* cadmium zinc telluride (Cd2ZnTe3) (C2): PBEsol calculated band gap 0.78 eV
* Sn2Si5C4Ge3 (P1), neutral Si vacancy (site 2 of 5), 28-atom cell: HSE06 density of states within about 0.4 eV of the Fermi level 0.089 states/eV per atom
* Ag-Zn-Sn compound Ag6ZnSn2 (Immm), (110) facet, 8.5 Å thick: PET-OMat-S (machine-learned potential) surface energy 0.36 J/m²
* strontium tin sulfide (Sr2SnS3) (C2/c), (001) facet, 11.9 Å thick: r2SCAN (remark: doubtful: it includes the strain energy of another functional's geometry) surface energy 0.46 J/m²
* vanadium palladium nickel germanide (VPd2NiGe2) (P2_1/m): PBEsol bulk modulus 176 GPa
* Sr-Nb-Ir compound SrNbIr (P4/nmm), (100) facet, 4.5 Å thick: r2SCAN density of states within about 0.2 eV of the Fermi level 1.250 states/eV per atom
* La-Ga-Al compound La4Ga2Al (R-3m), Tl replacing Ga, 1 of 8 replaced: BLYP (remark: doubtful: it includes the strain energy of another functional's geometry) substitution energy 0.48 eV
* Mn-Fe compound MnFe4 (R-3m), (0001) facet, 4.0 Å thick: PBEsol+DMFT calculated band gap 0.00 eV